Crystal, Space group, Case, Theory, Remark, "Computed direct gap E_g,dir [eV]"
gallium oxide (GaO), Imm2, "ε_[010] = +1%, uniaxial", vdW-DF3-opt1, -, 1.491
Cd2MgSeSTe, Cm, "(001) biaxial strain, ε_∥ = +3%, ε_⊥ = 0", vdW-DF2, -, 0.527
scandium indium yttrium nitride (Sc2InYN4), P4mm, -, HSE, -, 1.421
HgAcO6I, P312, "(0001) biaxial strain, ε = +1.5%", GGA-PBEsol, -, 1.477
BeZn3S4, Amm2, -, HSE, -, 3.902
sodium thallium sulfide (NaTlS), P3m1, -, PBEsol+D3(BJ), -, 1.606
barium indium oxide (Ba3In2O6), I4/mmm, "(110) biaxial strain, ε = -2%", HSE, -, 2.818
Ba4SeTe3, Cmmm, "(001) biaxial strain, ε = +1.6%", r²SCAN, -, 1.982
CsSrF3, R3c, on the lattice of CsBaF3, evGW0@PBEsol, -, 9.645
ZnCN2, I-42d, -, r²SCAN, -, 4.265
HfSi5C6, R3, "(0001) biaxial strain, ε = +3%", evGW@r2SCAN, -, 3.227
SbGaO2S, P4mm, -, HSE, -, 3.337
lutetium gallium indium nitride (Lu3GaInN5), Imm2, -, HSE, -, 1.778
Hg2Br3I, Cm, -, r2SCAN+D3(BJ), -, 2.185
cadmium mercury magnesium sulfide (Cd2HgMgS4), R3m, -, rev-vdW-DF2, -, 0.714
lead silver sulfide (PbAg2S2), P-3m1, -, PBE0+SOC, -, 1.459
Cd2Ga2O5, R3m, -, HSE12, -, 1.944
TlCl2Br, Cm, -, HSE06+D3, -, 3.028
iron boride (FeB2), Pnma, pressure: 15 GPa, GGA-PBEsol, -, 0.653
B3PAsSb, Cm, -, CAM-B3LYP, -, 4.727
Zn2Cd2SeTe3, C2, -, HSE, -, 1.682
Cu2ZnSnSe2Te2, Fmm2, -, HSE, doubtful, 0.428
Al5P3As2, Imm2, -, HISS, -, 2.342
InGa5P6, Pmm2, -, GGA-PBEsol, -, 1.367